| formula | space group | system | method | remark | result |
|---|---|---|---|---|---|
| yttrium cobalt telluride Y3CoTe | P21/m, monoclinic | (110) surface plane, 10.4 Å thick film | r2SCAN meta-GGA | - | average nearest-neighbor distance 2.753 Å; height difference between the highest and lowest nuclei in the film 9.856 Å; closest atom–atom distance 2.280 Å |
| Y-Cu-Al compound Y2CuAl3 | Cm, monoclinic | (010) surface plane, 11.1 Å thick film | r2SCAN meta-GGA | - | average nearest-neighbor distance 2.694 Å; height difference between the highest and lowest nuclei in the film 9.146 Å; closest atom–atom distance 2.458 Å |
| Ta-Nb-W-Mo compound TaNb2W2Mo | - | (100) slab, approximately 10 Å thick, indexed in the ordered unit cell, with Ti on the outermost Mo sites | DFT (PBEsol) | - | average nearest-neighbor distance 2.675 Å; geometric thickness (center to center of the outermost atoms) 7.919 Å; distance from a substituted site to the nearest host atom in the film 2.725 Å |
| nickel oxide Ni5O8 | C2/m, monoclinic | (100) surface plane, 13.5 Å thick film | HSE06 hybrid DFT | not the ground state | average nearest-neighbor distance 1.842 Å; height difference between the highest and lowest nuclei in the film 12.34 Å; closest atom–atom distance 1.818 Å |
| Ba-Sr-Pt compound BaSrPt | P3m1, trigonal | (11-20) surface plane, 4.4 Å thick film | r2SCAN meta-GGA | - | average nearest-neighbor distance 2.888 Å; height difference between the highest and lowest nuclei in the film 2.602 Å; closest atom–atom distance 2.876 Å |
| Sr-Mg-In compound SrMg5In6 | - | (010) slab, ~7 Å thick ({110} of the parent tetragonal lattice), outermost In replaced by Sn | DFT (PBEsol) | - | average nearest-neighbor distance 3.124 Å; geometric thickness (center to center of the outermost atoms) 5.047 Å; distance from a substituted site to the nearest host atom in the film 3.039 Å |
| Rb2NaZrOF5 | I4mm, tetragonal | (100) surface plane, 9.2 Å thick film | r2SCAN meta-GGA | - | average nearest-neighbor distance 2.226 Å; height difference between the highest and lowest nuclei in the film 8.747 Å; closest atom–atom distance 1.860 Å |
| V | Pm-3n | (001) surface, 6.5 Å film | r2SCAN meta-GGA | - | average nearest-neighbor distance 2.400 Å; height difference between the highest and lowest nuclei in the film 4.902 Å; closest atom–atom distance 2.219 Å |